{"formula": "RhP2", "sg": "#58", "xc": "r2SCAN", "E_form [eV per atom]": -0.68}
{"formula": "CsAgCuCl4", "sg": "#11", "xc": "r²SCAN+rVV10", "E_form [eV per atom]": -1.18}
{"formula": "La2Ir3In5", "sg": "#36", "xc": "r2SCAN", "E_form [eV per atom]": -0.60}
{"formula": "LaY4Se5", "sg": "#12", "xc": "r2SCAN", "E_form [eV per atom]": -2.06}
{"formula": "Th2AlSi2", "sg": "#71", "xc": "r2SCAN", "E_form [eV per atom]": -0.66}
{"formula": "(AsCl4)(AsF6)", "sg": "P4/n", "xc": "r²SCAN+rVV10", "E_form [eV per atom]": -1.69}
{"formula": "HfZr2Pt4Sb4", "sg": "#121", "xc": "r2SCAN", "E_form [eV per atom]": -1.00}
{"formula": "CsCl-type TaW", "xc": "r2SCAN", "E_form [eV per atom]": -0.10}
{"formula": "Ca2PtZn3Ge4", "sg": "#115", "xc": "r2SCAN", "E_form [eV per atom]": -0.46}
{"formula": "NbRu3Ge2", "sg": "#123", "xc": "r2SCAN", "E_form [eV per atom]": -0.25}
{"formula": "Cd(HF)(AsF6)2", "sg": "#14", "xc": "r2SCAN", "E_form [eV per atom]": -2.26}
{"formula": "TaVS", "sg": "#14", "xc": "r2SCAN", "E_form [eV per atom]": -0.68}